As2 Cd2 Sr1 (No. 164); DFT-PBE (remark: without LO-TO splitting); highest phonon wavenumber at q = 0 (without LO–TO splitting) 156 cm^-1
O2 Pb1 S1 Ti1 (No. 123); DFT-PBEsol (remark: without LO-TO splitting); highest phonon wavenumber at q = 0 (without LO–TO splitting) 387 cm^-1